Simulation summary

Compound  Space group  System  Method  Remark  Result
wurtzite CdO  -  +2% uniaxial strain along [1-100], other dimensions held  r²SCAN  -  mean NN distance 2.215 angstrom; min. Cd–1NN distance 2.215 angstrom; longest Cd bond length in the first coordination shell 2.245 angstrom
Sr2PtAu3  R-3m  -  r²SCAN  without LO-TO splitting  maximum zone-center phonon frequency (no LO-TO splitting) 164 cm⁻¹
ZnHg3S2Te2  R3m  -  r²SCAN+rVV10  -  E_form -0.27 eV atom⁻¹
ZrHf3O  Pm-3m  -  r²SCAN  -  E_form -1.11 eV atom⁻¹
CuTi  P2_1/m  on the lattice of TiPt  PBEsol+DMFT  -  largest paramagnetic-state d-shell local moment at long times 0.413 Bohr magnetons; largest instantaneous d-shell magnetic moment 1.724 Bohr magnetons; mass enhancement m*/m 1.358
PtCo3GeSi3  R3  on the lattice of Co3NiGeSi3  r²SCAN  without LO-TO splitting  maximum zone-center phonon frequency (no LO-TO splitting) 439 cm⁻¹
PdAuIn2  P4/mmm  at 15 GPa  HSE  without LO-TO splitting  maximum zone-center phonon frequency (no LO-TO splitting) 183 cm⁻¹
Ca3MgO4  P-43m  on the lattice of MgCd3O4  r²SCAN  without LO-TO splitting  maximum zone-center phonon frequency (no LO-TO splitting) 521 cm⁻¹